DFT results

compound  symmetry  case  observed  functional  result
Ti$_3$S$_3$Se$_2$Te  R3, No. 146  ε_[0001] = +1.2%, uniaxial  -  HSE06+D3(BJ)  D(E) averaged from about 0.2 eV below to about 0.2 eV above E$_F$ 0.147 states/eV per atom; ΔE vs. the undeformed cell 0.501 meV/atom; uniaxial normal stress (compression negative) 0.660 GPa
ordered Ga$_{1.5}$Al$_{1.5}$N$_2$As  P3m1, No. 156  -  -  MS2  D(E) averaged from about 0.4 eV below to about 0.4 eV above E$_F$ 0.119 states/eV per atom
InAlSe$_3$  C2/m, No. 12  at p = 1.5 GPa  -  r2SCAN+D3(BJ)  a 13.03 Å; b-axis lattice constant 3.833 Å; c-axis length 10.17 Å; ρ$_{calc}$ 4.969 g/cm³; average nearest-neighbor distance 2.432 Å; distance from selenium to the closest atom in its first coordination shell 2.328 Å
BAl2N3  Cc  -  -  DFT (r2SCAN)  a 5.031 Å; b-axis lattice constant 8.808 Å; c-axis length 5.006 Å; ρ$_{calc}$ 3.366 g/cm³; average nearest-neighbor distance 1.689 Å; angle between the a and c axes of the conventional cell 108.2 deg
FeB2  Pnma  at 10 GPa  -  DFT (PBEsol)  theoretical minimum direct band gap 0.644 eV
ZnIn$_2$SnO$_6$  R3, No. 146  ε_[0001] = +1.2%, uniaxial  -  hybrid DFT (HSE06)  theoretical band-gap energy 2.9 eV
Al$_2$S$_3$  C2/m, No. 12  -1% biaxial strain parallel to (001)  unstrained Al2S3 (α, P61): band gap = 4.1 eV (300 K)  r2SCAN+D3(BJ)  theoretical minimum direct band gap 2.733 eV
BaIrNiCu  R3m, No. 160  -0.8% biaxial strain parallel to (0001)  -  mBEEF  volume per atom 21 Å³/atom